Calculated properties

Crystal	Symmetry	Functional	Energy difference ΔE with respect to the R32 ordered configuration [meV atom⁻¹]
GaAlO$_3$	R3, #146	PBE	-1.452
ScLuO$_3$	R3c, #161	MACE-MPA-0 (machine-learned potential)	-12.56